Computed values

Within PET-MAD-S 1.6 (machine-learned potential), monoclinic TlIn4Cl2Br3 in C2/m (remark: doubtful: the cell and its end members may not have kept one structure) is found to have an energy of mixing from Tl5Cl2Br3 and In5Cl2Br3 in the C2/m structure of -0.809 meV/atom.